formula & space group & theory & rigidity modulus [GPa] & Young's modulus [GPa] \\
\hline
Sn2Sb2Te5 & P-3m1 & r2SCAN & 17 & 42 \\
wurtzite-derived beryllium silicon nitride & - & r2SCAN+rVV10 & 188 & 447 \\
orthorhombic Ti$_{3}$GeO & Cmcm & r2SCAN & 86 & 223 \\
rhombohedral Dy$_{4}$Hg & R$\bar{3}$m & r2SCAN & 21 & 53 \\
BaCaAg2 & Pmma & r2SCAN & 12 & 32 \\
Pr4Al3Si & Pmm2 & r2SCAN & 33 & 83 \\
tetragonal Ag$_{2}$GaBO$_{4}$ & I$\bar{4}$ & r2SCAN & 34 & 94 \\
trigonal Ni$_{2}$ZnSi$_{2}$ & P$\bar{3}$m1 & r2SCAN & 78 & 202 \\
BaPd2As2 & I4/mmm & r2SCAN & 36 & 94 \\
Bi2Sb2Te3 & R-3m & r2SCAN+rVV10 & 22 & 53 \\
Co$_{4}$GaNd & P6/mmm & r2SCAN & 52 & 138 \\
trigonal AgPt$_{2}$Se$_{3}$ & P$\bar{3}$m1 & r2SCAN & 22 & 59 \\
cubic SrNbO$_{3}$ & - & r2SCAN & 90 & 234 \\
orthorhombic ScPt$_{2}$Si & Pnma & r2SCAN & 68 & 181 \\
monoclinic ScHf$_{5}$N$_{6}$ & C2/m & PBEsol & 174 & 430 \\
orthorhombic K$_{2}$PbIn$_{2}$O$_{6}$ & Cmcm & r2SCAN & 37 & 96 \\
cubic SrRh$_{4}$As$_{12}$ & Im$\bar{3}$ & r2SCAN & 67 & 169 \\
tetragonal Rb$_{4}$ZrTe$_{4}$ & P4$_{2}$/nmc & r2SCAN+rVV10 & 5 & 14 \\
Mo2Te3Se & P-6m2 & r2SCAN+rVV10 & 31 & 75 \\
orthorhombic Cu$_{2}$ZnAl & Pmm2 & r2SCAN & 33 & 92 \\
Sc3TaN4 & P63/mmc & r2SCAN+rVV10 & 193 & 463 \\
tetragonal RbLiS & P4/nmm & r2SCAN & 16 & 41 \\
BaSr2Ca2F10 & I4/mmm & r2SCAN & 34 & 88 \\
ZrGe2O6 & Pbcn & r2SCAN+rVV10 & 123 & 313 \\
monoclinic TaNb$_{5}$C$_{6}$ & C2/m & r2SCAN & 217 & 530 \\
Co2Ir & P-3m1 & r2SCAN & 91 & 245 \\
TbIrGa3 & Pm-3m & r2SCAN & 64 & 164 \\
monoclinic ZrNb$_{5}$C$_{6}$ & C2/m & r2SCAN & 207 & 504 \\
monoclinic Zr$_{5}$Ge$_{2}$ & C2/c & r2SCAN & 46 & 122 \\
double perovskite Ba$_{2}$CaIrO$_{6}$ & - & r2SCAN & 66 & 168 \\
orthorhombic BaSiN$_{2}$ & Cmce & r2SCAN+rVV10 & 42 & 111 \\
orthorhombic Y$_{5}$Sb$_{4}$Se & Immm & r2SCAN+rVV10 & 44 & 108 \\